DFT results

## C diffusion in fcc Cu (bulk)
RPBE results
remark: the same calculation in r2SCAN missed its lab check
energy of C in the substitutional position above its ground-state configuration there: 0.93 eV
energy of C in the interstitial position above its ground-state configuration there: 0.00 eV